Calculated properties

According to PBE0-D3(BJ)//ωB97X-D3(BJ), the product complex of the gas-phase reaction Ru(dmpd)2 + SiH(NH2)3 → RuH(dmpd) + Si(NH2)3(CH(C(CH2)(CH3))2) (singlet; second reactant: a molecular model of a hydride on nitride; surface modeled: silicon nitride; dmpd: 2,4-dimethylpentadienyl) (remark: not checked against measurements) has a H − H(separated reactants) at 298 K of -6.2 kJ mol⁻¹.
According to PW6B95-D3(BJ)//ωB97X-D3(BJ), the reactant complex of the gas-phase reaction Al(CH3CH(CH3)O)(CH3)2 + Si(OH)3(Si(OH)3) → Al(CH3CH(CH3)O)(Si(OH)3)(CH3) + Si(OH)3(CH3) (singlet; second reactant: a molecular model of an oxygen vacancy, which is an Si-Si bond; surface modeled: silica) (remark: not checked against measurements) has a H − H(separated reactants) at 298 K of -117.1 kJ mol⁻¹.
According to ωB97M-V//ωB97X-D3(BJ), the reactant complex of the gas-phase abstraction Rh(Me-amd)(CO)2 + O → Rh(CH3NC(CH2)NCH3)(CO)2 + OH (triplet; Me-amd: N,N'-dimethylacetamidinate) (remark: not checked against measurements) has a H − H(separated reactants) at 298 K of -100.1 kJ mol⁻¹.
At the r2SCAN-D4//ωB97X-D3(BJ) level, the reactant complex of the gas-phase abstraction Rh(EtCp)(CO)2 + H → Rh(cyclo[C(CHCH3)CHCHCHCH])(CO)2 + H2 (doublet) (remark: not checked against measurements) shows a H − H(separated reactants) at 298 K of -115.7 kJ mol⁻¹.
According to PW6B95-D3(BJ)//ωB97X-D3(BJ), the reactant complex of the gas-phase ligand exchange Cu(iPr-amd) + Al(N(CH3)2)3 → Cu(N(CH3)2) + Al(N(CH3)2)2(iPr-amd) (singlet; iPr-amd: N,N'-diisopropylacetamidinate) (remark: not checked against measurements) has a H − H(separated reactants) at 298 K of -153.3 kJ mol⁻¹.
According to r2SCAN-D4//ωB97X-D3(BJ), the post-reactive complex for Ti(CH3)Cl3 + Al(C2H5)3 → Ti(C2H5)(CH3)Cl2 + Al(C2H5)2Cl (ligand exchange, gas phase) (singlet) (remark: not checked against measurements) has a H − H(separated reactants) at 298 K of -83.0 kJ mol⁻¹.
According to r2SCAN-D4//ωB97X-D3(BJ), the pre-reactive complex for gas-phase ligand exchange between Mo(CH3)3Cl2 and Al(CH3)3 to form Mo(CH3)4Cl and Al(CH3)2Cl (doublet) (remark: not checked against measurements) has a H − H(separated reactants) at 298 K of -43.4 kJ mol⁻¹.
According to ωB97M-V//ωB97X-D3(BJ), the encounter complex in the gas-phase protolytic reaction of Ti(OH)2Br2 with H2O yielding Ti(OH)3Br and HBr (singlet) (remark: not checked against measurements) has a H − H(separated reactants) at 298 K of -41.9 kJ mol⁻¹.
At the PW6B95-D3(BJ)//ωB97X-D3(BJ) level, the reactant complex of the gas-phase abstraction Cu(P(CH3)3)Cp + OH → Cu(P(CH2)(CH3)2)Cp + H2O (doublet) (remark: not checked against measurements) shows a H − H(separated reactants) at 298 K of -169.6 kJ mol⁻¹.
At the ωB97M-V//ωB97X-D3(BJ) (ωB97X-V for some structures) level, the entrance-channel complex of the gas-phase Ru(C6H6) + HBr → RuH(C6H6)Br oxidative addition (triplet) (remark: not checked against measurements) shows a H − H(separated reactants) at 298 K of -52.9 kJ mol⁻¹.
According to ωB97M-V//ωB97X-D3(BJ), the reactant complex of the gas-phase abstraction Ta(CH3)3Cl2 + CH3 → Ta(CH3)3Cl + CH3Cl (doublet) (remark: not checked against measurements; strong spin-orbit coupling is left out) has a H − H(separated reactants) at 298 K of -1.9 kJ mol⁻¹.
According to PBE0-D3(BJ)//ωB97X-D3(BJ), the reactant complex of the gas-phase ligand exchange Rh(MeCp)(chd) + Al(CH3)3 → Rh(CH3)(chd) + Al(MeCp)(CH3)2 (singlet; chd: 1,3-cyclohexadiene) (remark: not checked against measurements) has a H − H(separated reactants) at 298 K of -26.7 kJ mol⁻¹.
At the PW6B95-D3(BJ)//ωB97X-D3(BJ) level, the encounter complex in the gas-phase protolytic reaction of W(NH2)3Br2 with NH3 yielding W(NH2)4Br and HBr (doublet) (remark: not checked against measurements; strong spin-orbit coupling is left out) shows a H − H(separated reactants) at 298 K of -60.3 kJ mol⁻¹.
At the PW6B95-D3(BJ)//ωB97X-D3(BJ) level, the reactant complex of the gas-phase addition Mo((CH3)3CN)2(N(CH3)2)2 + N2H4 → Mo((CH3)3CNH)((CH3)3CN)(N(CH3)2)2(NH2NH) (singlet) (remark: not checked against measurements) shows a H − H(separated reactants) at 298 K of -25.2 kJ mol⁻¹.
At the PW6B95-D3(BJ)//ωB97X-D3(BJ) level, the pre-reactive complex in the gas-phase reaction of IrCl(CO)3 with (CH3)2NNH2 forming Ir(CH3N(CH3)NH)(CO)3 and HCl (singlet) (remark: not checked against measurements) shows a H − H(separated reactants) at 298 K of -28.8 kJ mol⁻¹.
At the PBE0-D3(BJ)//ωB97X-D3(BJ) level, the post-reactive complex for Ta(CH3O)5 + AlCl3 → Ta(CH3O)4Cl + Al(CH3O)Cl2 (ligand exchange, gas phase) (singlet) (remark: not checked against measurements) shows a H − H(separated reactants) at 298 K of -245.9 kJ mol⁻¹.
According to PW6B95-D3(BJ)//ωB97X-D3(BJ), the pre-reactive complex for gas-phase ligand exchange between ScCl3 and GeH4 to form ScHCl2 and GeH3Cl (singlet) (remark: not checked against measurements) has a H − H(separated reactants) at 298 K of -41.5 kJ mol⁻¹.
At the ωB97M-V//ωB97X-D3(BJ) level, the product-complex minimum on the gas-phase potential energy surface for the protolysis RuClF4 + HCl → RuCl2F3 + HF (quartet) (remark: not checked against measurements) shows a H − H(separated reactants) at 298 K of -80.3 kJ mol⁻¹.
At the ωB97M-V//ωB97X-D3(BJ) level, the reactant complex of the gas-phase oxidative addition Rh(Me-amd)(CO)2 + Cl2 → Rh(Me-amd)Cl2(CO)2 (singlet; Me-amd: N,N'-dimethylacetamidinate) (remark: not checked against measurements) shows a H − H(separated reactants) at 298 K of -25.7 kJ mol⁻¹.
At the PW6B95-D3(BJ)//ωB97X-D3(BJ) level, the product complex of the gas-phase ligand exchange TaH3I2 + AlH3 → TaH4I + AlH2I (singlet) (remark: not checked against measurements) shows a H − H(separated reactants) at 298 K of -163.5 kJ mol⁻¹.
According to r2SCAN-D4//ωB97X-D3(BJ), the reactant complex of the gas-phase ligand exchange WH3Br2 + BH3 → WH4Br + BH2Br (doublet) (remark: not checked against measurements; strong spin-orbit coupling is left out) has a H − H(separated reactants) at 298 K of -169.6 kJ mol⁻¹.
At the ωB97M-V//ωB97X-D3(BJ) level, the reactant complex of the gas-phase abstraction Ni(dmap)2 + OH → Ni(CH3N(CH2)CH2CH(CH3)O)(dmap) + H2O (doublet; dmap: 1-dimethylamino-2-propoxide) (remark: not checked against measurements) shows a H − H(separated reactants) at 298 K of -136.7 kJ mol⁻¹.
At the PBE0-D3(BJ)//ωB97X-D3(BJ) level, the reactant complex of the gas-phase ligand exchange AlH(CH3)Cl + AlH3 → AlH2Cl + AlH2(CH3) (singlet) (remark: not checked against measurements) shows a H − H(separated reactants) at 298 K of -142.3 kJ mol⁻¹.
According to ωB97M-V//ωB97X-D3(BJ), the reactant complex (RC) for the ligand-exchange reaction Ta(CH3)3Cl2 + SiH3N(CH3)2 → Ta(N(CH3)2)(CH3)3Cl + SiH3Cl in the gas phase (singlet) (remark: not checked against measurements) has a H − H(separated reactants) at 298 K of -24.4 kJ mol⁻¹.